Calculated properties

compound	case	functional	result
NiSi(111) slab with one Nb atom substituted at the Si site 4.9 Å below its Ni/Si-terminated surface	indices refer to a cell with b < a < c	rev-vdW-DF2	Δz of Nb from the topmost clean-surface atoms (positive outward) -4.59 angstrom; deviation of the niobium atom from the regular lattice position 0.43 angstrom; minimum Nb–Ni interatomic distance 2.45 angstrom; minimum Nb–Si interatomic distance 2.75 angstrom; Bader net atomic charge Q(Nb) 1.16 e; maximum atomic displacement d$_{max}$ in the host 0.54 angstrom
single Nb_Al defect 2.8 Å beneath the Al-terminated RuAl(100) surface	-	rev-vdW-DF2	Δz of Nb from the topmost clean-surface atoms (positive outward) -2.85 angstrom; deviation of the niobium atom from the regular lattice position 0.04 angstrom; minimum Nb–Ru interatomic distance 2.59 angstrom; minimum Nb–Al interatomic distance 2.93 angstrom; Bader net atomic charge Q(Nb) 1.23 e; maximum atomic displacement d$_{max}$ in the host 0.08 angstrom